Simulation summary

DFT-PBE predicts that rhombohedral Sb (+2.4% equibiaxial strain in (0001)) has a total energy per atom referenced to zero strain of 10.16 meV/atom and a mean in-plane stress σ∥ (positive = tensile) of 2.076 GPa.

optB88-vdW gives WN2 (space group P-6m2) (ε_[1-100] = +1%, uniaxial) a total energy per atom referenced to zero strain of 1.496 meV/atom and an axial stress under uniaxial loading (tensile positive) of 4.955 GPa.

SevenNet-0 (machine-learned potential) predicts that B1 SrTe (ε_[001] = -1.2%, uniaxial) has a total energy per atom referenced to zero strain of 0.966 meV/atom and an axial stress under uniaxial loading (tensile positive) of -0.694 GPa.

MACE-MPA-0 (machine-learned potential) gives EuIn2As2 (space group P63/mmc) (-1% uniaxial strain along [1-100]) a total energy per atom referenced to zero strain of 0.552 meV/atom and an axial stress under uniaxial loading (tensile positive) of -0.621 GPa.

GFN1-xTB (tight binding) gives InGa3O6 (space group Cm) (-1% biaxial strain in the (010) plane) a total energy per atom referenced to zero strain of 1.714 meV/atom and a mean in-plane stress σ∥ (positive = tensile) of -2.351 GPa.

CHGNet 0.3.0 (machine-learned potential) predicts that Al2BiLaO6 (space group I-42m) (under biaxial strain of +1.5% in the (001) plane, other dimensions fixed) has a total energy per atom referenced to zero strain of 5.605 meV/atom and a mean in-plane stress σ∥ (positive = tensile) of 5.221 GPa.

Stillinger-Weber (force field) predicts that Cd4ZnSe4Te (space group R3m) (+1% uniaxial strain along [0001]) has a total energy per atom referenced to zero strain of 0.646 meV/atom and an axial stress under uniaxial loading (tensile positive) of 0.751 GPa.

DFT-PBEsol predicts that Al2Ga3InN6 (space group Pm) (ε_[010] = -1%, uniaxial) has a total energy per atom referenced to zero strain of 0.986 meV/atom and an axial stress under uniaxial loading (tensile positive) of -2.627 GPa.

DFT-PBEsol predicts that Co3Pt2PdO6 (space group C2/m) (+2.4% equibiaxial strain in (001)) has a total energy per atom referenced to zero strain of 14.15 meV/atom and a mean in-plane stress σ∥ (positive = tensile) of 9.292 GPa.

CHGNet 0.3.0 (machine-learned potential) predicts that GaInCu2Se4 (space group I-4) (+3% equibiaxial strain in (100)) has a total energy per atom referenced to zero strain of 3.124 meV/atom and a mean in-plane stress σ∥ (positive = tensile) of 0.675 GPa.

DFT-PBEsol predicts that a sheet of Sn2HfSe6 (under an in-plane biaxial strain of +1.5%) has a total energy per atom referenced to zero strain of 4.018 meV/atom and an average in-plane stress (tensile positive) of 1.084 N/m.

rev-vdW-DF2 predicts that Ge4SSe3 (space group Pm) (ε_[001] = +1%, uniaxial) has a total energy per atom referenced to zero strain of 0.270 meV/atom and an axial stress under uniaxial loading (tensile positive) of 0.473 GPa.

PET-OMat-S (machine-learned potential) predicts that ScGaN2 (space group P4/mmm) (+3% biaxial strain in the (001) plane) has a total energy per atom referenced to zero strain of 19.02 meV/atom and a mean in-plane stress σ∥ (positive = tensile) of 8.711 GPa.

DFT-PBEsol predicts that VTiO4 (space group I41md) (under biaxial strain of +2.25% in the (001) plane, other dimensions fixed) (remark: doubtful) has a total energy per atom referenced to zero strain of 14.01 meV/atom.

SevenNet-l3i5 (machine-learned potential) predicts that LuGe2 (space group Cmmm) (+1% equibiaxial strain in (100)) (remark: doubtful: it relaxed to a cell whose proportions differ from the given one's by over 8%) has a total energy per atom referenced to zero strain of 1.232 meV/atom and a mean in-plane stress σ∥ (positive = tensile) of 0.962 GPa.

PET-OMat-S (machine-learned potential) gives GaScO3 (space group P63/mmc) (-2.4% equibiaxial strain in (11-20)) a total energy per atom referenced to zero strain of 11.04 meV/atom and a mean in-plane stress σ∥ (positive = tensile) of -6.374 GPa.

r2SCAN+rVV10 predicts that InAg (space group P-6m2) (+1.5% equibiaxial strain in (0001)) (remark: doubtful) has a total energy per atom referenced to zero strain of 3.340 meV/atom.

MACE-MPA-0+D3(BJ) (machine-learned potential) predicts that wurtzite CuI (+1.6% [0001] uniaxial strain, lateral dimensions fixed) has a total energy per atom referenced to zero strain of 1.539 meV/atom and an axial stress under uniaxial loading (tensile positive) of 1.141 GPa.

DFT-PBE gives ZnMgO2 (space group P4/mmm) (-2.25% equibiaxial strain in (100)) a total energy per atom referenced to zero strain of 10.96 meV/atom and a mean in-plane stress σ∥ (positive = tensile) of -7.798 GPa.

PET-OMAD-S+D3(BJ) (machine-learned potential) predicts that ZrPbO3 (space group Amm2) (-2.4% [100] uniaxial strain, lateral dimensions fixed) has a total energy per atom referenced to zero strain of 6.557 meV/atom and an axial stress under uniaxial loading (tensile positive) of -6.292 GPa.

Stillinger-Weber (force field) predicts that a sheet of MoWSeS2Te (uniaxial strain εxx = +0.8%, x ∥ shortest lattice vector) has a total energy per atom referenced to zero strain of 0.578 meV/atom and a uniaxial stress as force per unit width (positive for tension) of 0.740 N/m.

SevenNet-0 (machine-learned potential) gives SiC (space group Pmm2) (+3% biaxial strain in the (100) plane) (remark: doubtful: it relaxed to a cell whose proportions differ from the given one's by over 8%) a total energy per atom referenced to zero strain of 16.83 meV/atom and a mean in-plane stress σ∥ (positive = tensile) of 8.280 GPa.

DFT-PBEsol gives SnPt2Si (space group Pmn21) (+1% equibiaxial strain in (001)) (remark: doubtful) a total energy per atom referenced to zero strain of 2.500 meV/atom.

WC gives SnMgN2 (space group P3m1) (-1% equibiaxial strain in (0001)) a total energy per atom referenced to zero strain of 2.266 meV/atom and a mean in-plane stress σ∥ (positive = tensile) of -2.569 GPa.

SevenNet-0 (machine-learned potential) gives W3Ge2Si4 (space group C2/m) ([001], [010] shear strain component = +4.5%) a total energy per atom referenced to zero strain of 4.317 meV/atom and a shear stress τ of 2.188 GPa.

PET-OMat-S (machine-learned potential) predicts that Na3GdBr6 (space group R3) (-0.75% uniaxial strain along [0001]) has a total energy per atom referenced to zero strain of 0.098 meV/atom and an axial stress under uniaxial loading (tensile positive) of -0.129 GPa.

DFT-PBE gives CoScLiH5 (space group P4/nmm) (+1.5% equibiaxial strain in (001)) a total energy per atom referenced to zero strain of 1.392 meV/atom and a mean in-plane stress σ∥ (positive = tensile) of 2.013 GPa.

DFT-PBEsol predicts that Hf2SrBaO6 (space group Cmmm) (ε_[100] = +1.5%, uniaxial) has a total energy per atom referenced to zero strain of 2.497 meV/atom and an axial stress under uniaxial loading (tensile positive) of 3.957 GPa.

optB88-vdW gives Ta2O5 (space group Cmmm) (-1% equibiaxial strain in (100)) a total energy per atom referenced to zero strain of 4.647 meV/atom and a mean in-plane stress σ∥ (positive = tensile) of -4.855 GPa.

MACE-MPA-0 (machine-learned potential) predicts that CuCo2 (space group P-3m1) (-2% equibiaxial strain in (0001)) has a total energy per atom referenced to zero strain of 12.55 meV/atom and a mean in-plane stress σ∥ (positive = tensile) of -9.408 GPa.

DFT (LDA) predicts that AlPO4 (space group P21) (-1.5% equibiaxial strain in (010)) has a total energy per atom referenced to zero strain of 1.140 meV/atom and a mean in-plane stress σ∥ (positive = tensile) of -0.987 GPa.

DFT-PBEsol gives PbCdSSe (space group R3m) (+2% equibiaxial strain in (10-10)) a total energy per atom referenced to zero strain of 4.990 meV/atom and a mean in-plane stress σ∥ (positive = tensile) of 1.756 GPa.